bare TiC(100), ordered monolayer of the amine C4H11N (R-NH2 → RNH2*, R = butyl), 4.29 molecules per nm², 2 per cell; rev-vdW-DF2 (remark: this kind of calculation missed its lab check; such tilts were far too large); average cant angle of the tails, measured from the surface normal: 47.5 degrees
Ta$_{2}$N (space group P$\bar{3}$1m), phosphorus trapped by the tantalum vacancy, P next to 5 Ta and 1 N, host N displaced off the lattice sites; PBEsol on rescaled r2SCAN geometries (remark: not checked against measurements; the lowest interstitial has a host atom off its site, which may take a high barrier to reach; in the undisturbed crystal it would dissolve less, bind to vacancies more strongly and perhaps move faster); binding energy of interstitial phosphorus to the vacancy excluding ZPE (positive for attraction): 2.43 eV; energy released when the vacancy captures an interstitial P atom (positive if exothermic, with r²SCAN zero-point correction): 2.45 eV
amorphous-state HfF$_{4}$, ligand transfer F* + Al(C2H5)3 → C2H5* + AlF(C2H5)2, which hands C2H5 to a top Hf atom (originally bonded to 6 F), 1.39 nm² cell; RPBE//r2SCAN+rVV10 (remark: r2SCAN+rVV10 missed its lab check on barriers; a higher saddle may lie on the way; a lower path may exist; one site of one small amorphous model); activation barrier relative to the adsorbed state: 0.15 eV; energy of the TS referenced to the separated reactants: 0.31 eV; barrier for the reverse step, starting from the adsorbed products: 0.57 eV
the reaction Ru(C6H6)(chd)* → Ru(cyclo[CH2CHCHCHCHCH])(C6H6)* + H* on Al-terminated RuAl(100) precovered with 16.1 H per nm², 1.61 nm² cell, chd: 1,3-cyclohexadiene; optB88-vdW//rev-vdW-DF2 (remark: the same calculation in rev-vdW-DF2 missed its lab check on clean surfaces' barriers; DFT didn't follow the whole path); activation energy (E$_{a}$) relative to the adsorbed reactant state: 1.82 eV
CH$_{3}$NC(CH$_{3}$)NCH$_{2}$ on Si-precovered Ru(10$\bar{1}$5) (17.7 Si/nm²), 1.35 nm² cell; rev-vdW-DF2 (remark: an adsorbed state may be short-lived; the layer is metastable); shortest interfacial C–Si bond, adsorbate C to surface Si: 1.99 Å; shortest interfacial N–Si bond, adsorbate N to surface Si: 1.82 Å; maximum C-N bond length within the adsorbate: 1.48 Å; d(C–C) in the adsorbate: 1.50 Å
pristine Ti(0001), ordered monolayer of the carboxylic acid C11H5F17O2 (R-COOH → RCOO* + ½ H2, R = 1H,1H,2H,2H-perfluorodecyl), 2.69 molecules per nm², 1 per cell; rev-vdW-DF2 (remark: r2SCAN+rVV10's magnetism here may be an artefact; a carboxylate has bent over, and binds through its carbon too; without spin, though the layer may be magnetic); no. of gauche bonds in tails: 1 per cell; average number of bonds to the surface: 9 per molecule; avg. bond length, adsorbate O to substrate Ti: 2.10 Å; avg. bond length, adsorbate C to substrate Ti: 2.41 Å
rocksalt MgO, oxygen vacancy, net spin 0 μB at charge +2 and 1 μB at charge +1; HSE06 + one-dimensional multiphonon theory (remark: other routes probably dominate; such values missed their lab check badly, and real capture can be far faster); direct non-radiative multiphonon capture cross-section for holes at 450 K, defect initially in charge state +1: 1.1e-23 cm²; direct multiphonon hole capture coefficient at room temperature for the defect in charge state +1: 1.4e-17 cm³/s; thermal activation energy of σ$_{p}$ near 300 K, hole capture by the defect in charge state +1: 0.11 eV
a shorted capacitor of polar (Pca21) Hf0.5Zr0.5O2 (001) between Ti-ended TiN(111) electrodes, 8 cation planes thick, ordered alloy, rock-salt TiN strained to fit the film, abrupt single-domain model, polarization counted from cubic fluorite, with Nb in place of the metal of the electrode's first plane at its top interface, polarized toward the top interface; r2SCAN+rVV10 (remark: not checked against measurements); film-center-to-bulk ratio of out-of-plane polarization: 113 %
the gas-phase abstraction Al(CH3CH(CH3)O)(CH3)2 + NH2 → Al(CH3CH(CH2)O)(CH3)2 + NH3; PW6B95-D3(BJ)//ωB97X-D3(BJ) (remark: the same calculation in ωB97M-V missed its lab check on activation energies; the saddle lies below the separated products); H(TS) − H(separated reactants) at 298 K on the doublet (S = 1/2) surface: -63.8 kJ mol⁻¹
baddeleyite (ZrO$_{2}$), palladium-on-zirconium substitution, net spin 1 μB at charge +1 and 0 μB at charge 0; DD-r2SCAN (remark: the same atoms are lower as another defect; the host also self-traps holes; such barriers missed their lab check, and real ones can be far lower); hole capture barrier E$_{b}$ (classical, CCD, initial charge state q = 0): 0.00 eV; Marcus barrier for hole capture in charge state 0: 0.00 eV
a-InGaO (In:Ga = 1:2), O atom (bonded to 2 In and 1 Ga; 3.88 Å from the defect) at interstitial H (charge +1; as a hydroxyl; nearest metals Ga at 2.4 Å, In at 2.8 Å, Ga at 2.8 Å, In at 3.0 Å and Ga at 3.1 Å); DFT (r2SCAN) (remark: not checked against measurements; a learned potential made the glass; without the cell's charged background, about 0.2 eV higher per unit of positive charge; with the core hole its sign may differ); initial-state contribution to the O 1s binding energy shift from the average over O atoms in the defect-free film: -0.12 eV; initial-state O 1s core-level shift (CLS) from the same atom's binding energy in the pristine structure: 0.08 eV
hydroxylated bixbyite Y$_{2}$O$_{3}$(111) surface with 3.1 bridging OH groups per nm², surface O atom (bonded to H and 3 Y; 0.3 Å below the adsorbate-free surface's top heavy atom) beside reacted SiMe3Cl (split into C3H9Si (on O) and Cl (on Y)), coverage 0.52 per nm²; PBEsol ΔSCF on r2SCAN+rVV10 geometries (remark: its lab check passed, but had no case like this; other products may be lower); O 1s binding energy (referenced to the vacuum level of the adsorbate-free surface, calibrated to one measured line): 535.97 eV; XPS chemical shift of O 1s from the substrate component: 2.82 eV
O penetration into Pt(111), the most weakly bound atom of an adsorbed layer of 14.8 O atoms/nm² (7 per cell), with the others left on the surface, from its most stable site on the surface to that up to 2.15 Å deep; rev-vdW-DF2 (remark: not checked against measurements; metastable, as a structure with a displaced host atom lies over 1 eV lower; the saddle leads to a state with a displaced host atom; not the effective barrier, as the route passes a lower minimum that would trap the atom); transition-state energy relative to the initial state, excluding zero-point energy: 0.36 eV
wurtzite AlN, calcium-on-aluminum substitution neighboring the nitrogen vacancy, charge 0, atom: N with 3 Al at 1.83 to 1.84 Å and 1 Ca at 2.20 Å, 2.2 Å from the defect; r2SCAN ΔSCF (remark: such values missed their lab check); ΔE$_{B}$(N 1s) relative to the perfect crystal: -1.02 eV; initial-state N 1s binding-energy shift with respect to the pristine crystal: -0.96 eV; final-state relaxation contribution to the N 1s BE shift from the perfect-lattice value: -0.06 eV
wurtzite GaN (space group P63mc), Ca on Ga's site next to Fe on Ga's site, charge 0, spin 2, about Cs symmetry, nucleus: Ga with 4 N at 1.94 to 1.96 Å, 3.21 Å from the atom with the most spin, mean of 2 alike; DD-PBE0 on HSE06 geometries (remark: the isotropic part lacks core polarization); gallium-69 contact hyperfine constant: 10.3 MHz; ⁶⁹Ga anisotropic hyperfine parameter b (A∥ = a + 2b): 1.55 MHz
cubic diamond (C), tin at a substitutional site neighboring hydrogen in an interstitial position, in its lowest form at each charge; DFT (r2SCAN) (remark: the pair may not be bound); relaxation volume ΔV$_{rel}$ of the 0 charge state: 21.8 Å³; lowest (most negative or least positive) strain derivative of the formation energy among defect orientations, (001) biaxial tension, q = 0: -1168 meV/%; upper bound over defect orientations of the formation energy change per unit tensile biaxial strain in the (001) plane, defect charge 0: -959 meV/%; strain derivative of the defect formation energy for uniaxial stress along [110] (tensile strain positive), charge state 0, minimum over defect orientations: -682 meV/%; strain derivative of the defect formation energy for uniaxial stress along [110] (tensile strain positive), charge state 0, maximum over defect orientations: -469 meV/%
elementary step H$_{2}$O(ads) + I(ads) → HI(ads) + OH(ads) on the Al-terminated (10$\bar{1}$1) surface of Ni$_{2}$Al$_{3}$; r2SCAN+rVV10//rev-vdW-DF2 (remark: not checked against measurements); energy change of the surface reaction, each species adsorbed on its own: 0.85 eV
LiIr$_{3}$ (space group Imm2); r2SCAN with spin–orbit coupling + Boltzmann transport (remark: the same calculation in r2SCAN missed its lab check); phonon-limited electrical resistivity along a at 373 K: 13.9 uOhm cm; electrical resistivity due to phonon scattering at 373 K, current along b: 37.1 uOhm cm; ρ$_{c}$(373 K), phonon-limited: 28.7 uOhm cm; direction-averaged phonon-limited resistivity at 373 K: 22.5 uOhm cm
Mo (space group Im-3m), B-F pair (interstitial B and F off-centre on a vacant Mo site), 108-site supercell, 1.47 Å apart, sharing no host neighbours, B beside 5 Mo, F beside 5 Mo; RPBE on rescaled r2SCAN geometries (remark: not checked against measurements; may include binding to the vacancy beside F; the interaction reaches far, so further shells and periodic images may matter); pair binding energy (positive when binding is favorable): 1.622 eV
hydroxylated bixbyite In2O3(111), with 3.4 bridging OH per nm², reaction O-H* + SiCl4 → O-SiCl3* + HCl (first ligand exchange), 1.78 nm² cell; r2SCAN+rVV10 (remark: includes a rearrangement of the surface); zero-point correction to the adsorption energy of the unreacted molecule: 0.04 eV
HfZrO$_{4}$ (space group Pc), scandium-on-hafnium substitution neighboring an yttrium-on-zirconium substitution, polar orthorhombic phase, Hf and Zr in alternate (001) planes, charge 0; DFT (r2SCAN); net Bader charge of one oxygen atom located 4.5 Å from the centre of the defect: -1.34 e; net Bader charge of one oxygen atom located 4.9 Å from the centre of the defect: -1.34 e
monoclinic HfO$_{2}$(001) slab confined between the (001) faces of two Ti$_{3}$AlC electrodes, interstitial O (1.9 Å into the monoclinic HfO2(001) from the electrode's outer plane; nearest its centre are O at 0.0 Å, Al at 1.9 Å and Hf at 2.0 Å) in a stack; PBEsol on r2SCAN geometries (remark: atoms' shifts narrowly missed their lab check; one small model of the interface; the stack's own moments are left out); defect-induced initial-state Hf 4f CLS of a single atom at 3.8 Å from the centre of the defect: -0.05 eV
HfO2 (space group Pca21), La on Hf's site next to N on O's site, in its lowest form at each charge; DD-r2SCAN (remark: not checked against measurements); minimum principal component of the elastic dipole tensor for q = 0 (positive = expansive): 14.4 eV; intermediate eigenvalue of the elastic dipole tensor in charge state 0 (positive for lattice expansion): 17.1 eV; highest principal component of the elastic dipole tensor, P$_{max}$ (charge state 0, positive for expansion of the host): 30.7 eV
cubic SrTiO3 (Pm-3m) with Y on 6.25% of the Sr sites (1.0×10²¹ cm⁻³), periodic array of neutral dopants, at the undoped r2SCAN lattice, no spin-orbit coupling; HSE06 on r2SCAN geometries (remark: not checked against measurements); calculated bandgap of the undoped material: 3.306 eV
otherwise hydrogen-terminated Si(111) surface, band of the rock of SiH3 bonded to Si (2 modes per cell) at the reacting site after the step Si2H6(g) → Si2H5* + H* (at two neighbouring top atoms (bare Si and bare Si)), 1.2 nm² cell; DFT (PBEsol) (remark: the product may have lower forms); intensity-weighted mean harmonic frequency: 481 cm-1
the reaction Co(iPr-amd)* → Co(CH3CH(CH3)NC(CH2)NCH(CH3)CH3)* + H* on Co/Si-terminated CoSi2(110), iPr-amd: N,N'-diisopropylacetamidinate; rev-vdW-DF2 (remark: this method puts whole depositions too far uphill); energy change of the surface reaction, each species adsorbed on its own: 0.47 eV
Ti_Al at the NiAl(110)//Ru(0001) CSL interface, one solute atom per 0.93 nm², matched at 8:15 surface cells, rotated by 30°, Ru strained by -0.2% and -2.2%; DFT (r2SCAN) (remark: this method missed its lab check; an idealized interface, with no sites tried inside the Ru; the conductor would break within itself first); Rice-Wang ΔW$_{sep}$ per solute, solute retained on the cleaved Ru surface (< 0 embrittling): 1.84 eV; change in ideal work of separation per area, solute remaining on the Ru surface: 0.32 J m-2
a shorted capacitor of tetragonal (P4mm) BaTiO3 (001) between Pt(001) electrodes, 17 cation planes thick, ending in TiO2, fcc Pt strained to fit the film, abrupt single-domain model, with Al in place of all the outermost cations at its top interface, polarized toward the top interface, reached by spontaneous reversal from the opposite polarity; RPBE on r2SCAN+rVV10 geometries (remark: not checked against measurements; carriers spilled into the film in r2SCAN+rVV10, so barriers and fields reflect a pinned band edge, not the interface; carriers spilled into the film in r2SCAN+rVV10, so barriers and fields reflect a pinned band edge, not the interface in the reference capacitor); shift of the top interface's electron barrier from the stoichiometric interface's (with the stoichiometric capacitor polarized the opposite way): -0.45 eV
isolated Zn atom adsorbed at the B-type ledge of Ir(111) (triangular microfacet geometry); transition-state theory on r2SCAN+rVV10 (remark: this method missed its lab check on barriers; the program warned about an electronic state); terrace hopping rate per path at 25 °C: 3.9e+09 s⁻¹; terrace hopping rate per path at 100 °C: 1.4e+10 s⁻¹; terrace hopping rate per path at 250 °C: 5.9e+10 s⁻¹
α-cristobalite SiO2(101) with 4.9 single silanols per nm², band of the O-H stretch of OH bonded to Si (mixed with the O-H stretch of OH bonded to B and Hf; 2 modes per cell) at the reacting site after the step B-O-H* + HfCl4 → B-O-HfCl3* + HCl (earlier: BCl3 binds at O-H and loses Cl as HCl, then H2O replaces the grafted group's Cl with OH, releasing HCl (twice)), 1.6 nm² cell; DFT (PBEsol) (remark: not checked against measurements; the product may have lower forms; rough, from few k-points); IR intensity per cell summed over both in-plane directions: 480 km/mol
gas-phase ligand exchange between ScBr$_{3}$ and BCl$_{3}$ to form ScBr$_{2}$Cl and BBrCl$_{2}$; PW6B95-D3(BJ)//ωB97X-D3(BJ) (remark: not checked against measurements); molar reaction enthalpy Δ$_{r}$H at T = 298 K: 12.8 kJ mol⁻¹
V$_{2}$N (space group P$\bar{3}$1m), zinc-on-vanadium substitution; DFT (r2SCAN); net Bader charge of zinc: 0.32 e; μ(Zn): 0 μ_B; Ω$_{rel}$: 2.1 Å³; minimum Zn-N distance: 2.10 Å; minimum Zn-V distance: 2.65 Å